- Hf2MnRh [P4/mmm]: DFT (PBEsol) θ$_{D}$ from elastic constants 323.2 K
- ordered In$_{0.25}$Ga$_{0.75}$P$_{0.75}$Sb$_{0.25}$ [Pm], +6.75% shear strain between [010] and [100]: BEEF-vdW (remark: without LO-TO splitting) highest Γ-point phonon frequency 325 cm^-1
- Bi2Br4ICl [Cm]: MACE-MPA-0+D3(BJ) (machine-learned potential) bulk elastic modulus 9 GPa
- SnTe$_{3}$ [P4/mmm]: DFT (LDA) E$_{f}$ -0.09 eV per atom